{"compound": "free-standing (-111) slab of monoclinic (P21/c) HfO2 with 6 cation layers", "system": "with 2 H2O taken up on each face, doped with 2 N for O and 1 O vacancy per 44 Å² cell, dopants in the second cation layer", "method": "r2SCAN+rVV10", "remark": "not checked against measurements", "N solution energy E_sol (NH3 as source, H2O as by-product) [eV per N]": 3.350}